First-principles data

an interstitial N2 molecule in amorphous InGaZnO4 of low density (5.24 g/cm³), charge 0, as an N2 molecule, with N bonded to no metal, and N bonded to In at 2.61 Å
functional: DFT (r2SCAN)
remark: a learned potential made the glass
N-N bond length: 1.091 Å
highest harmonic wavenumber of the defect's atoms, with the host held: 2427 cm-1
mean Bader charge of that N: -0.01 e